DFT results

orthorhombic calcium titanate (space group Pnma, #62)
functional: HSE06
remark: without LO-TO splitting
highest phonon wavenumber at q = 0 (without LO–TO splitting): 834 cm-1

strontium thiogallate (space group Cccm, #66)
functional: r2SCAN
remark: without LO-TO splitting
highest phonon wavenumber at q = 0 (without LO–TO splitting): 406 cm-1